First-principles data

| Compound | Space group | System | Functional | Remark | Energy of formation [eV] |
|---|---|---|---|---|---|
| ScPdAuAg | I-4m2 | neutral Sc-on-Au antisite, 32-atom cell, μi = μi(pure element) | BEEF-vdW | doubtful: it includes the strain energy of another functional's geometry | 0.82 |
| SrCu2Al3 | Cmcm | neutral Al monovacancy (7-fold site), 24-atom cell, μi = μi(pure element) | optPBE-vdW | doubtful: it includes the strain energy of another functional's geometry | 1.52 |
| Rb3MnH5 | I4/mcm | neutral Mn monovacancy, 36-atom cell, μi = μi(pure element) | GGA-PBEsol | not the ground state; doubtful: the cell, or its vacuum, may be too small for this result | -0.42 |
| In2Ga3P2Sb3 | Cm | neutral Ga-on-In antisite (next to 2 P and 2 Sb), 30-atom cell, μi = μi(pure element) | LDA | doubtful: it includes the strain energy of another functional's geometry | 0.04 |
| Sr2Pd4CuGe3 | P-4m2 | neutral Ge-on-Pd antisite (site 3 of 3), 30-atom cell, from the pure elements | r²SCAN | - | 0.39 |
| B2S2O9 | - | neutral B monovacancy in a sheet, 52-atom cell, μi = μi(pure element) | r²SCAN | doubtful: it includes the strain energy of another functional's geometry | 10.86 |
| NbRhCo2 | P4/mmm | neutral Nb-on-Rh antisite, 32-atom cell, μi = μi(pure element) | HSE | doubtful: it includes the strain energy of another functional's geometry | 1.76 |
| VB3 | R-3m | neutral B self-interstitial, 32-atom simulation cell, V-rich chemical potentials | GGA-PBEsol | - | 2.82 |